{"compound": "LiAuGe2", "space_group": "P-6m2", "method": "PET-MAD-S 1.6 (machine-learned potential)", "volume [Å³ per atom]": 30.1}